Calculated properties

Formula  Space group  Theory  Heat of formation [eV per atom]
tetragonal CsGaI$_4$  I$\bar{4}$, #82  r2SCAN+rVV10  -1.04